Crystal  Symmetry  System  Functional  Remark  Result
(1 0 0) CaZn3Al surface  I4mm  6.2 Å slab  HSE  doubtful: it includes the strain energy of another functional's geometry  surface energy σ 1.0 J m⁻²
VPd3  Pm-3m  substitutional La on the vanadium site, 1-in-8 replacement  GGA-PBEsol  -  mean density of states in a window of roughly ±0.4 eV centred on EF 0.907 states/eV per atom; near-EF spin polarization 69.24 %; largest local magnetic moment (spin contribution) 1.461 μB
TiMoPd6  Pmm2  neutral missing Mo atom, supercell size: 32 atoms, reference: pure elements  r²SCAN  -  ΔEf 1.2 eV
ScAg2Sb  P4/mmm  Hf substituting for Sc, 1 in 8  r²SCAN  -  mean density of states in a window of roughly ±0.4 eV centred on EF 0.292 states/eV per atom
(1 0 0) YScIn2N4 surface  I-4m2  4.7 Å slab  r²SCAN  -  E_vac − E_VBM 4.1 eV
Fe2RuSn3  Imma  -  PET-OMat-S (machine-learned potential)  -  bulk elastic modulus 99 GPa
Mn5Si3-type Zr5Si3  -  substitutional Ca on the Zr site (8-fold site), x_Ca = 5%  LDA  -  mean density of states in a window of roughly ±0.4 eV centred on EF 0.567 states/eV per atom
TaPd9Ga2  P4/mmm  neutral Pd vacancy (site 4 of 4), 48-atom cell  r²SCAN  doubtful: the cells may differ in a second way, such as a distortion that only some of them made, so their differences needn't come from the stated change  mean outward NN displacement Δr around the defect -0.081 Å; maximum host-atom displacement 0.412 Å
CePdGa6  P4/mmm  -  r²SCAN  -  mean density of states in a window of roughly ±0.4 eV centred on EF 1.320 states/eV per atom
RhPt6Au  P4/mmm  -  PBEsol+DMFT  -  largest paramagnetic-state d-shell local moment at long times 0.386 μB; instantaneous d-shell moment (maximum over sites) 1.314 μB
Ba2Zn4AlSn3  C222  -  GGA-PBEsol  -  mean density of states in a window of roughly ±0.4 eV centred on EF 0.290 states/eV per atom
Sr2Ag2Ge  -  (010) film, ≈12-Å-thick layer with the outermost Ag substituted by Au, indices in the ordered crystal's lattice basis  r²SCAN  -  workfunction 3.0 eV
La3RuSn  P2_1/m  -  HISS  -  mean density of states in a window of roughly ±0.2 eV centred on EF 0.583 states/eV per atom
gamma2-Mn5Al8  R3m  -  HISS  -  mean density of states in a window of roughly ±0.4 eV centred on EF 0.349 states/eV per atom; near-EF spin polarization -28.51 %; largest local magnetic moment (spin contribution) 3.769 μB
TaMo15Ga8C8  P3m1  -  r²SCAN+SOC  -  mean density of states in a window of roughly ±0.4 eV centred on EF 0.550 states/eV per atom
ordered Ca2Pt4Al2.5Ga0.5Si  Cmm2  dopants on mutually distant sites  HSE  -  mean density of states in a window of roughly ±0.4 eV centred on EF 0.374 states/eV per atom
ordered Ta0.375Nb0.625  P4/mmm  neutral missing Nb atom (site 3 of 3), Nb-rich environment, 32 atoms per supercell  r²SCAN  -  ΔEf 3.1 eV
In3Al3P5Sb  Cm  neutral missing P atom (site 4 of 5), simulation box of 36 atoms  r²SCAN  -  mean outward NN displacement Δr around the defect -0.113 Å; maximum host-atom displacement 0.590 Å
CaAg2Ga2  P4/nmm  (100) surface, 4.3 Å film  WC  -  workfunction 3.8 eV
CoNiCu3  -  (11-20) film, thickness: approx. 7 Å  HSE  -  mean density of states in a window of roughly ±0.2 eV centred on EF 0.312 states/eV per atom; near-EF spin polarization -2.52 %; largest local magnetic moment (spin contribution) 2.088 μB
(11-20) ScAgGa surface  P6_3/mmc  8.9 Å slab  r²SCAN  -  average nearest-neighbor distance 2.694 Å; extent of the slab's atomic coordinates along the surface normal 6.866 Å; min. internuclear distance 2.533 Å
V5GaGe2  I4/mcm  -  GGA-PBEsol  -  elastic stiffness constant C33 319.5 GPa; elastic stiffness constant C44 80.60 GPa; ν (Hill average) 0.275; speed of sound (longitudinal, polycrystalline) 6.631 km s⁻¹; shear sound speed (polycrystalline) 3.697 km s⁻¹; θD^el 515.9 K
(1 0 0) CaZn2GaAl surface  I-4m2  4.1 Å slab  GGA-PBEsol  -  mean density of states in a window of roughly ±0.2 eV centred on EF 0.740 states/eV per atom
(10-10) YNb2B6 surface  P6/mmm  18.8 Å slab  HISS  -  mean density of states in a window of roughly ±0.2 eV centred on EF 0.170 states/eV per atom